First-principles data

crystal, symmetry, system, functional, remark, result, experiment
RbMgCuTe2, I-4m2, -, DFT-PBEsol, -, calculated Eg (direct) 1.612 eV, -
SnZrO3, Amm2, -, GLLB-SC, -, calculated bandgap energy 3.66 eV, -
D03 Fe₃Al, -, [111] axis strained uniaxially by -3.6%, DFT-r2SCAN, -, net magnetization 1.82 μB per atom, unstrained Fe3Al (Fm-3m): saturation moment per atom = 1.3 μB
Ca₃HgO, #221, -, DFT (LDA), -, volume per atom 21.2 Å^3/atom, -
Ti₅Cu₄Al, #123, -, DFT-PBEsol, -, E_f -0.14 eV per atom, -
Pd₅Mg, #12, -, PET-OMat-S (machine-learned potential), -, volume per atom 15.5 Å^3/atom, -
IrNiCu₃Al₅, #99, -, DFT-r2SCAN, -, volume per atom 12.8 Å^3/atom, -
CsCaBiBr6, P-31c, -, PBEsol+D3(BJ), -, calculated Eg (direct) 3.669 eV, -
CuAgP2O4, P1, -, evGW0@PBEsol, -, calculated Eg (direct) 4.753 eV, -
Cs₂TaI₆, #164, -, DFT-r2SCAN, -, calculated bandgap energy 0.00 eV, -
Na₃Ag₃As₂, #166, -, WC, -, calculated bandgap energy 0.19 eV, -
C₃H₃N₇O₃, #2, biaxially strained by -0.8% in the (100) plane, r2SCAN+D3(BJ), -, hole conductivity effective mass (directional harmonic mean) 3.771 m0; strain energy per atom 0.136 meV/atom; average of the two in-plane principal stresses (tension taken as positive) -0.250 GPa, -
Pb₄CdS₃Se₂, #139, -, TASK, -, electron band mass 0.25 m0, -
Mg₂AgO₆Br, #146, -, DFT-PBEsol, doubtful: two programs disagree under PBEsol, refractive index at 589 nm 2.714, -
Hg2Zn5Se7, I-4m2, -, SCAN+rVV10, doubtful: it includes the strain energy of another functional's geometry, E_f -0.58 eV per atom, -
ordered MnCo₂Sn₀.₇₅Si₀.₂₅, #166, -, PET-OMat-S (machine-learned potential), -, "elastic tensor component C44 77.63 GPa; Poisson's ratio (Hill) 0.296; speed of sound (longitudinal, polycrystalline) 5.848 km/s; transverse elastic wave velocity in the polycrystal 3.146 km/s; elastic-constant Debye temperature TD 446.3 K", -